AgVF6 (P4_2/mcm), neutral vanadium vacancy, 32-atom simulation cell | r2SCAN+D3(BJ) | total spin magnetic moment of the cell 1 Bohr magnetons | largest on-site spin moment 0.358 Bohr magnetons
La2Ti2SiO9 (C2/m), In substituting for Ti (site 1 of 2), 1 in 4 | AM05 (remark: doubtful) | total spin magnetic moment of the cell 1 Bohr magnetons
K3TaNb2O9 (Pm), N substituting for O (site 3 of 9), 1 in 18 | TASK | total spin magnetic moment of the cell 1.006 Bohr magnetons | largest on-site spin moment 0.608 Bohr magnetons
alpha-PbO2-type GeO2, Co replacing Ge, 1/8 substitution | WC | total spin magnetic moment of the cell 1 Bohr magnetons | largest on-site spin moment 0.595 Bohr magnetons
AgMnInTe3 (P1), neutral Ag-on-Mn antisite, 36-atom simulation cell | PBEsol (remark: doubtful: the moment doesn't fit the electron count, so bands are partly filled on this k-mesh) | total spin magnetic moment of the cell 4.173 Bohr magnetons | largest on-site spin moment 4.136 Bohr magnetons
Ba2PI (R-3m), neutral P-on-I antisite, 28-atom simulation cell | PBEsol | total spin magnetic moment of the cell 2 Bohr magnetons | largest on-site spin moment 0.698 Bohr magnetons
Sc2S3 (C2/c), neutral Sc vacancy (site 2 of 2), 30-atom simulation cell | mBEEF (remark: doubtful: the moment doesn't fit the electron count, so bands are partly filled on this k-mesh) | total spin magnetic moment of the cell 2.783 Bohr magnetons | largest on-site spin moment 0.386 Bohr magnetons
Zr3Cr2N5 (C2/m), neutral Zr vacancy (site 2 of 2), 30-atom cell | HISS | total spin magnetic moment of the cell 15 Bohr magnetons | largest on-site spin moment 2.597 Bohr magnetons
Hf4S3Se4Te (Pm), neutral S vacancy (site 2 of 3), 24-atom cell | rVV10 (remark: doubtful: the moment doesn't fit the electron count, so bands are partly filled on this k-mesh) | total spin magnetic moment of the cell 1.507 Bohr magnetons | largest on-site spin moment 0.177 Bohr magnetons
RbKZnGe (Amm2), neutral Zn vacancy, 32-atom simulation cell | r2SCAN+rVV10 (remark: doubtful) | total spin magnetic moment of the cell 0.250 Bohr magnetons | largest on-site spin moment 0.029 Bohr magnetons
NaSr4B3N6 (Im-3m), neutral B-on-N antisite, 28-atom simulation cell | PBEsol+SOC | total spin magnetic moment of the cell 2 Bohr magnetons | largest on-site spin moment 0.463 Bohr magnetons | largest magnitude of the atomic orbital moment μL 0.001 Bohr magnetons
BaO6Cl2 (Fdd2), S replacing Cl, 1/8 substitution | mTASK | total spin magnetic moment of the cell 1.007 Bohr magnetons | largest on-site spin moment 0.237 Bohr magnetons
KNaBi2Ti4O12 (Amm2), Ge substituting for Bi (site 2 of 2), 1 in 4 | TASK | total spin magnetic moment of the cell 1 Bohr magnetons | largest on-site spin moment 0.417 Bohr magnetons
FeCoSn4 (I422), neutral Sn vacancy, 24-atom simulation cell | vdW-DF-cx (remark: doubtful) | total spin magnetic moment of the cell 9.935 Bohr magnetons
K3NaP2O6F2 (P-3m1), neutral F vacancy, 42-atom cell | LDA | total spin magnetic moment of the cell 1 Bohr magnetons | largest on-site spin moment 0.594 Bohr magnetons
SrAu4Sn (F-43m), Ni replacing Au, 1/16 substitution | r2SCAN | total spin magnetic moment of the cell 1 Bohr magnetons | largest on-site spin moment 0.734 Bohr magnetons
YSc2In3N6 (P4/mmm), neutral Y vacancy, 48-atom simulation cell | TASK | total spin magnetic moment of the cell 3 Bohr magnetons | largest on-site spin moment 0.343 Bohr magnetons
Cd6S4SeTe (R3), In substituting for Cd (next to 3 S and 1 Se), 1 in 12 | PBEsol (remark: doubtful: the moment doesn't fit the electron count, so bands are partly filled on this k-mesh) | total spin magnetic moment of the cell 0.778 Bohr magnetons | largest on-site spin moment 0.173 Bohr magnetons
NaBaIrH6 (F-43m), neutral Ba vacancy, 72-atom simulation cell | r2SCAN | total spin magnetic moment of the cell 2 Bohr magnetons | largest on-site spin moment 0.333 Bohr magnetons
Ge2S3Se (Cm), I substituting for Se, 1 in 6 | r2SCAN+D3(BJ) | total spin magnetic moment of the cell 1 Bohr magnetons | largest on-site spin moment 0.124 Bohr magnetons
Ag2BiInS4 (Pmn2_1), Sn replacing In, 1/4 substitution | BEEF-vdW (remark: doubtful: the moment doesn't fit the electron count, so bands are partly filled on this k-mesh) | total spin magnetic moment of the cell 0.750 Bohr magnetons | largest on-site spin moment 0.112 Bohr magnetons
CsC2O2 (C2/m), neutral Cs self-interstitial, 40-atom simulation cell | r2SCAN | total spin magnetic moment of the cell 1 Bohr magnetons | largest on-site spin moment 0.061 Bohr magnetons
pseudobrookite-type Al2TiO5, Sn replacing Al, 1/12 substitution | AM05 (remark: doubtful) | total spin magnetic moment of the cell 0.998 Bohr magnetons
SiSSe (Cmmm), Sb replacing Si, 1/8 substitution | r2SCAN+D3(BJ)-ATM | total spin magnetic moment of the cell 1 Bohr magnetons | largest on-site spin moment 0.178 Bohr magnetons